Computed values

Compound  Case  Method  Closest palladium–selenium distance, charge state -2 [Å]  Distance of the Pd atom from the lattice site, charge -2 [Å]
2H-MoSe2  palladium on the molybdenum site  DD-RSH-CAM  2.40  0.63